- Al(C2H5)2Cl adsorbed on Al-terminated Ni2Al3(10-11): r2SCAN+rVV10//rev-vdW-DF2 (remark: the same calculation in rev-vdW-DF2 missed its lab check on binding energies) adsorption free energy in the harmonic approximation at 200 °C and 10 Pa -0.61 eV, adsorption free energy in the harmonic approximation at 300 °C and 10 Pa -0.34 eV, adsorption free energy in the harmonic approximation at 400 °C and 10 Pa -0.08 eV